formula, space group, case, functional, remark, result
monoclinic SrCo4O8, "C2/m, #12", at a temperature of 600 K, r²SCAN+U, -, median free path ℓ of the phonons that carry heat 11 nm; median group velocity of heat-carrying phonons 4.2 km/s; thermal-conductivity-weighted median phonon lifetime 2.6 ps
epsilon-InSe, "P-6m2, #187", -, r²SCAN, -, "fixed-lattice el-ph contribution to dE_g/dT at 300 K -0.33 meV/K; band gap ZPR at fixed lattice parameters -45 meV; phonon-induced band gap shift at 300 K (fixed lattice, including zero-point motion) -123 meV"
Mg5Te4S, I-4m2, -, r²SCAN+rVV10 and r²SCAN, -, Raman shift of the strongest line 275 cm⁻¹; strongest Raman peak area as % of total spectral area 60; Raman efficiency of the strongest peak 190 ×10⁻⁹ per cm per sr; Raman scattering efficiency integrated over the whole spectrum 320 ×10⁻⁹ per cm per sr; average high-frequency dielectric constant ε∞ 4.83
monoclinic Ba2Si3O8, "P2_1, #4", free holes, r²SCAN with spin–orbit coupling, "The holes are so heavy that they may hop rather than move in bands, which the calculation assumes", thermopower at 900 K for a doping level of 1e+18 cm⁻³ 800 μV K⁻¹; thermopower at 900 K for a doping level of 1e+19 cm⁻³ 602 μV K⁻¹; thermopower at 900 K for a doping level of 1e+20 cm⁻³ 403 μV K⁻¹; thermopower at 900 K for a doping level of 1e+21 cm⁻³ 204 μV K⁻¹
orthorhombic PbO2, "Pnma, #62", -, r²SCAN with spin–orbit coupling, "The undoped crystal's own electrons and holes change the coefficient by 10 μV/K or more up to 10²¹ per cm³ at 300 K, up to 10²¹ at 600 K and up to 10²¹ at 900 K, and the second set's often at heavier doping and lower temperature too. Those values, of which some even have their sign reversed, hang on the overlap, and on giving electrons and holes the same relaxation time. r2SCAN can close a real gap. HSE06 gives these bands a gap of 0.50 eV", ratio of electrical conductivity to relaxation time at 300 K without doping 3.2 ×10¹⁸ per Ω m s; ratio of electrical conductivity to relaxation time at 600 K without doping 6.4 ×10¹⁸ per Ω m s; ratio of electrical conductivity to relaxation time at 900 K without doping 10 ×10¹⁸ per Ω m s
monoclinic NaSr4Sb3O12, "P2_1/c, #14", -, r²SCAN, -, electronic dielectric constant 3.71; ionic contribution to the dielectric constant 14.4; optical refractive index 1.92; birefringence Δn 0.007; sub-bandgap reflectance 0.100; electronic polarizability volume 30.2 Å³ per formula unit
NaHSeO4, P21/c, at 300 K, r²SCAN, -, frequency below which phonons contribute 50% of κL 41 cm⁻¹; frequency below which phonons contribute 90% of κL 113 cm⁻¹
elpasolite K2NaAlF6, -, free carriers (electrons), r²SCAN with spin–orbit coupling, -, thermopower at 900 K for a doping level of 1e+18 cm⁻³ -556 μV K⁻¹; thermopower at 900 K for a doping level of 1e+19 cm⁻³ -360 μV K⁻¹; thermopower at 900 K for a doping level of 1e+20 cm⁻³ -174 μV K⁻¹
monoclinic TmCuW2O8, "P2/c, #13", at a temperature of 300 K, r²SCAN, -, κL along a 2.4 W m⁻¹ K⁻¹; b-axis lattice thermal conductivity 1.1 W m⁻¹ K⁻¹; c-axis lattice thermal conductivity 1.7 W m⁻¹ K⁻¹
monoclinic Sr2AlSiP, "P2_1/m, #11", free carriers (electrons), HSE06 with spin–orbit coupling, -, thermopower at 600 K for a doping level of 1e+18 cm⁻³ -622 μV K⁻¹; thermopower at 600 K for a doping level of 1e+19 cm⁻³ -433 μV K⁻¹; thermopower at 600 K for a doping level of 1e+20 cm⁻³ -239 μV K⁻¹; thermopower at 600 K for a doping level of 1e+21 cm⁻³ -76 μV K⁻¹
trigonal BaGa2H2, "P-3m1, #164", free carriers (electrons), HSE06 with spin–orbit coupling, -, maximum power factor divided by relaxation time at 300 K 4.7 ×10¹⁰ W/(m K² s); maximum power factor divided by relaxation time at 600 K 18 ×10¹⁰ W/(m K² s); maximum power factor divided by relaxation time at 900 K 38 ×10¹⁰ W/(m K² s)
triclinic Mg2Ta2O7, "P-1, #2", -, r²SCAN, -, average self-force constant of Mg 186 N/m; average self-force constant of Ta 574 N/m; average self-force constant of O 249 N/m